Computed values

clean wurtzite ZnO(10-10), surface Zn atom (bonded to 3 O, and to O of the adsorbate; level with the adsorbate-free surface's top heavy atom) beside intact adsorbed MeOH, coverage 0.75 per nm²
functional: r2SCAN on r2SCAN+rVV10 geometries
initial-state Bader charge of Zn (no core hole): 1.29 e
Zn Bader charge (core-hole state, incl. hole charge): 1.88 e